Calculated properties

gamma-tungstic oxide, indium atom occupying a tungsten lattice site (site 2 of 2), 1 in every 8 substituted / r2SCAN meta-GGA (remark: doubtful: it includes the strain energy of another functional's geometry) / substitutional energy 9.53 eV
Ti4C2SbP [P-6m2], germanium atom occupying an antimony lattice site, 1 in every 4 substituted / r2SCAN+SOC / substitutional energy -0.57 eV
Pt2Si (diplatinum silicide) [P31m], cobalt atom occupying a platinum lattice site (4-fold site), 1 in every 18 substituted / GGA-PBEsol / substitutional energy 0.39 eV
TaNb2CN2 [P3m1], B substituting for C (site 1 of 2), 1 in 8 / r2SCAN meta-GGA / substitutional energy 0.78 eV
Ba2CdAsBi [Cmc21], germanium atom occupying an arsenic lattice site, 1 in every 6 substituted / DFT-LDA (remark: doubtful: it includes the strain energy of another functional's geometry) / substitutional energy 1.57 eV
hexagonal dilithium peroxide [P63/mmc], chromium atom occupying a lithium lattice site (site 1 of 2), 1 in every 36 substituted / OFR2 (remark: doubtful: it includes the strain energy of another functional's geometry) / substitutional energy 1.18 eV
delta-tungsten mononitride, nickel atom occupying a tungsten lattice site, 1 in every 18 substituted / rev-vdW-DF2 (remark: doubtful: it includes the strain energy of another functional's geometry) / substitutional energy -1.03 eV
Pb7S3SeTe3 [Cm], lithium atom occupying a lead lattice site (site 4 of 7), 1 in every 21 substituted / r2SCAN meta-GGA / substitutional energy -0.34 eV
HgZn2S3 [R3], As substituting for S (site 2 of 4), 1 in 24 / r2SCAN+SOC / substitutional energy 2.26 eV
PbO2 [Pnnm], S substituting for O, 1 in 16 / HSE06 hybrid DFT / substitutional energy 2.27 eV
CdSb2O6 [P-31m], Mo substituting for Sb, 1 in 6 / DFT-LDA (remark: doubtful: it includes the strain energy of another functional's geometry) / substitutional energy -0.86 eV
TiZn [P4/mmm], Ta substituting for Ti, 1 in 16 / PET-OMat-S (machine-learned potential) / substitutional energy 0.43 eV